DFT results

[PET-OMat-S (machine-learned potential)] IrNiSi2 (Pmm2): lowest optical phonon at the zone centre (negative if imaginary) = 116.9 cm⁻¹
[PBEsol+D3] LaAu2ZnAl (I-4m2): formation energy = -0.7 eV/atom